Simulation summary

According to HSE06-D3(BJ)//r²SCAN+rVV10, the reaction O-H* + HfCl4 → O-HfCl3* + HCl at a full inhibitor layer of (dimethylamino)trimethylsilane (bound by SiMe3(NMe2) + H* → SiC3H9* + C2H7N; 3.0 per nm²) on hydroxylated ZrO2(-111) in the monoclinic phase, with 4.5 bridging OH/nm² (1.33 nm² supercell) (remark: not checked against measurements; from a constrained structure, not a true saddle; the top may be a constrained point on the way into the layer) has a transition-state energy (relative to the separated reactants) of 0.83 eV and a shift of the transition-state energy by the inhibitor (inhibited less uninhibited surface, each at its best site) of 3.64 eV.